DFT results

CoPtNi$_{2}$ (space group P4/mmm, tetragonal) | SevenNet-0 (machine-learned potential) | elastic constant C$_{44}$ 90.64 GPa | ν$_{VRH}$ 0.362
Zr$_{5}$MoRh$_{4}$ (space group P4/mmm, tetragonal) | PET-OMAD-S (machine-learned potential) | elastic constant C$_{44}$ 42.47 GPa | ν$_{VRH}$ 0.382 | speed of sound (longitudinal, polycrystalline) 4.834 km s⁻¹ | polycrystalline transverse sound velocity 2.114 km s⁻¹ | Debye temperature from elastic constants 274.4 K
Zr$_{2}$VCu$_{3}$ (space group R$\bar{3}$m, rhombohedral) | PET-OMat-S (machine-learned potential) | elastic constant C$_{44}$ 23.07 GPa | maximum zone-centre vibrational frequency of the computational cell 282.0 cm^-1 | ν$_{VRH}$ 0.387 | speed of sound (longitudinal, polycrystalline) 4.604 km s⁻¹ | polycrystalline transverse sound velocity 1.976 km s⁻¹ | Debye temperature from elastic constants 266.0 K
NaBC (space group P$\bar{6}$m2, hexagonal) | HSE06 | elastic constant C$_{44}$ 48.67 GPa | ν$_{VRH}$ 0.186 | speed of sound (longitudinal, polycrystalline) 10.53 km s⁻¹ | polycrystalline transverse sound velocity 6.545 km s⁻¹ | Debye temperature from elastic constants 1016 K
Fe$_{4}$CoSb$_{4}$ (space group I4/m, tetragonal) | SevenNet-l3i5 (machine-learned potential) | elastic constant C$_{44}$ 12.32 GPa | maximum zone-centre vibrational frequency of the computational cell 214.6 cm^-1 | ν$_{VRH}$ 0.411 | speed of sound (longitudinal, polycrystalline) 3.376 km s⁻¹ | polycrystalline transverse sound velocity 1.310 km s⁻¹ | Debye temperature from elastic constants 169.1 K
MgPt$_{2}$Al (space group P4/mmm, tetragonal) | PET-OMat-S (machine-learned potential) | elastic constant C$_{44}$ 73.31 GPa | ν$_{VRH}$ 0.311 | speed of sound (longitudinal, polycrystalline) 4.337 km s⁻¹ | polycrystalline transverse sound velocity 2.272 km s⁻¹ | Debye temperature from elastic constants 304.5 K
CaZnIn (space group P$\bar{6}$2m, hexagonal) | MACE-MPA-0 (machine-learned potential) | elastic constant C$_{44}$ 28.24 GPa | ν$_{VRH}$ 0.264 | speed of sound (longitudinal, polycrystalline) 3.544 km s⁻¹ | polycrystalline transverse sound velocity 2.007 km s⁻¹ | Debye temperature from elastic constants 229.1 K
Sr2CuO2ClI (space group I4mm) | SevenNet-l3i5 (machine-learned potential) | elastic constant C$_{44}$ 3.66 GPa | ν$_{VRH}$ 0.261 | speed of sound (longitudinal, polycrystalline) 2.999 km s⁻¹ | polycrystalline transverse sound velocity 1.705 km s⁻¹ | Debye temperature from elastic constants 199.7 K